Calculated properties

formula; space group; system; method; remark; result; experiment
orthorhombic ordered WS0.5Se1.5; No. 26; atomically thin sheet, 2 layers thick; r²SCAN+D3(BJ); doubtful; ionization energy 5.48 eV; -
Al5P4As; I-4; neutral Al-on-As antisite, 40-atom cell; HSE06@PBE; -; "calculated largest energy gap near the Fermi level 0.662 eV; calculated highest occupied to lowest unoccupied eigenvalue gap 0.662 eV; net spin magnetization integrated over the cell 2 μ_B; largest local spin magnetic moment μ_spin 0.197 μ_B"; -
SnSiO4; Cmmm; neutral Si vacancy, 24-atom cell, from the pure elements; MACE-MPA-0 (machine-learned potential); -; E_f 12.88 eV; -
GeSi9; R3m; neutral Si-on-Ge antisite, 40-atom cell, Si-rich; DFT-LDA; doubtful: it includes the strain energy of another functional's geometry; E_f 0.14 eV; -
rhombohedral ordered YSc0.5In0.5N2; No. 160; neutral Y vacancy (site 1 of 2), 32-atom host supercell; DFT (PBE); -; "avg. 1NN radial relaxation around the defect (+ outward, − inward) 0.149 angstrom; maximum change in position of a host atom 0.173 angstrom"; -
Ge2Sn3SiN8; Pm; -; DFT (PBEsol); -; "unit cell dimension a 8.309 angstrom; b lattice parameter 3.208 angstrom; unit-cell parameter c 8.350 angstrom"; -
LaYAl2O6; R32; neutral La vacancy, 40-atom cell; DFT (PBE); -; "avg. 1NN radial relaxation around the defect (+ outward, − inward) 0.072 angstrom; maximum change in position of a host atom 0.095 angstrom"; -
rhombohedral TaSiC2(11-20); No. 160; slab thickness = 9.6 Å; DFT (PBE); -; density of states within about 0.2 eV of the Fermi energy 0.250 states/eV per atom; -
bcc Mo(001); -; slab thickness = 9.5 Å; DFT-LDA; -; WF 4.20 eV; work function = 4.5 eV (single crystal, (001) face, thermionic emission)
CoPtNi; P3m1; -; AM05; doubtful: it includes the strain energy of another functional's geometry; formation enthalpy 0.02 eV/atom; -
monoclinic ordered BiAsSe1.5Te1.5; No. 6; -; PET-OMAD-S+D3(BJ) (machine-learned potential); -; incompressibility 51 GPa; -
orthorhombic Ga2AlPAs2(010); No. 44; slab thickness = 18.0 Å; PBEsol+D3(BJ); -; calculated Eg (direct) 1.374 eV; -
tetragonal ordered Hf0.5Ti0.5O2; No. 113; -; hybrid DFT (HSE06); -; "calculated largest energy gap near the Fermi level 3.937 eV; calculated highest occupied to lowest unoccupied eigenvalue gap 3.937 eV"; Hf0.5Ti0.5O2 (orthorhombic, Pbcn): optical gap = 3.42 eV (film, annealed, indirect allowed transition, XPS Hf:Ti 0.38:0.62, optical absorption)
tetragonal ordered Ta0.5Nb0.5VO5; No. 75; N-on-O substitution (site 1 of 4), dopant: N, 5%; DFT (PBEsol); -; "unit cell dimension a 6.811 angstrom; unit-cell parameter c 3.992 angstrom; mean nearest-neighbor distance dNN of the dopant site 1.742 angstrom; change in average atomic volume 0.410 %"; -
monoclinic InTe(010); No. 12; slab thickness = 8.9 Å; HSEsol; -; ionization energy 5.36 eV; -
hexagonal ThCu2; No. 191; neutral Th vacancy, 36-atom supercell, Cu-rich conditions; DFT (r2SCAN); -; E_f 3.03 eV; -